Calculated properties

A (11-20) slab of Ag1 Al3 Cu3 (R3m, #160) (thickness t = 5.5 Å) was studied in DFT-LDA (remark: doubtful: it includes the strain energy of another functional's geometry), where its surface energy γ equals 1.30 J/m^2.